DFT results

compound	space group	case	theory	remark	result
Cu3Sn	Pmmn	(011) surface, D0a structure, axes b < c < a, 16.0 Å slab, relaxed in the 1×1 cell, cut between atomic planes 0.61 Å apart, with Cu outermost on both sides, for the Sn atom 1.08 Å below the outermost atom	r2SCAN meta-GGA	-	vertical shift from the bulk lattice site (positive towards the vacuum) 0.21 Å; in-plane displacement from the bulk position 0.19 Å; q_Bader 0.24 e; nearest Sn–Cu separation 2.595 Å
(101̄0) TaN surface	P6̄2m	ε-phase structure, 18.0 Å slab, relaxed in the 1×1 cell, cut between atomic planes 1.50 Å apart, with Ta and N outermost on one side and Ta on the other, on the side cut with Ta outermost, for the N atom 1.01 Å below the outermost atom	r2SCAN meta-GGA	r2SCAN probably overstates the clean faces' magnetism; may depend on the slab's thickness	vertical shift from the bulk lattice site (positive towards the vacuum) 0.05 Å; in-plane displacement from the bulk position 0.02 Å; q_Bader -1.72 e; nearest N–Ta separation 2.077 Å; atomic magnetic moment 0.00 μB
Pd2Al3	P-3m1	(11-20) surface, D513 structure, 16.9 Å slab, relaxed in the 1×1 cell, cut between atomic planes 2.11 Å apart, with Pd and Al outermost on both sides, for the Al atom 0.08 Å below the outermost atom	r2SCAN meta-GGA	-	vertical shift from the bulk lattice site (positive towards the vacuum) -0.07 Å; in-plane displacement from the bulk position 0.07 Å; q_Bader 1.38 e; nearest Al–Pd separation 2.548 Å
W	Im3̄m	step along [0-11] (that of faces tilted towards (100)) on the (211) surface, stepped (12 5 5) face without reconstruction, monolayer steps, 15.5 Å terrace width, 7-coordinate W atom counting bonds up to 3.28 Å	GGA-PBEsol	-	z − z_bulk (z along the outward normal of the vicinal surface) -0.22 Å; mean signed deviation of bond lengths from their bulk values -3.5 %; centroid of the occupied d-projected DOS with respect to EF -2.13 eV
(010) TiSi₂ surface	Cmcm	C49 structure, a < c < b, 20.3 Å slab relaxed in the 1×1 cell, cleaved between atomic planes 1.57 Å apart, Si-terminated on both sides, Ti atom 0.47 Å below the outermost atom	r2SCAN meta-GGA	-	vertical shift from the bulk lattice site (positive towards the vacuum) -0.01 Å; in-plane displacement from the bulk position 0.00 Å; q_Bader 1.17 e; nearest Ti–Si separation 2.551 Å
(100) Pt₃Ti surface	Pm3̄m	L1_2 structure, 15.7 Å slab relaxed in a 1×1 surface cell, cleaved between planes 1.96 Å apart, Pt+Ti terminated on one side and Pt on the other, Pt-terminated side, Pt atom 1.89 Å below the topmost atom	r2SCAN meta-GGA	-	vertical shift from the bulk lattice site (positive towards the vacuum) -0.04 Å; in-plane displacement from the bulk position 0.00 Å; q_Bader -0.45 e; nearest-neighbor Pt-Pt distance 2.725 Å
(111) PbS surface	Fm3̄m	relaxed 1×1 slab with Pb and S terminations, thickness 17.3 Å, interlayer spacing at the cut 1.73 Å, Pb-terminated side, S at a depth of 1.34 Å from the outermost atom	r2SCAN meta-GGA	may depend on the slab's thickness	vertical shift from the bulk lattice site (positive towards the vacuum) 0.68 Å; in-plane displacement from the bulk position 0.00 Å; q_Bader -0.98 e; nearest S–Pb separation 2.785 Å; atomic magnetic moment 0.00 μB
(101) VAl₃ surface	I4/mmm	relaxed 1×1 D0_22 slab (17.0 Å thick, Al-terminated both sides, cut at a 0.85 Å layer gap), one face, the V atom lying 1.62 Å below the outermost atom	r2SCAN meta-GGA	r2SCAN probably overstates the clean faces' magnetism	vertical shift from the bulk lattice site (positive towards the vacuum) 0.00 Å; in-plane displacement from the bulk position 0.01 Å; q_Bader -0.05 e; nearest V–Al separation 2.618 Å; atomic magnetic moment 0.12 μB